Calculated properties

r2SCAN+rVV10 run on SnBeAg2Te4 (space group I-42m, no. 121), argon interstitial defect finished: ΔV on adding one Ar atom = 22.3 Å³, M_tot(host cell + one Ar atom) − M_tot(host cell) = 0.00 Bohr magnetons
r²SCAN run on GaZn (space group Cmcm, no. 63), argon interstitial defect finished: ΔV on adding one Ar atom = 109.3 Å³, M_tot(host cell + one Ar atom) − M_tot(host cell) = 0.00 Bohr magnetons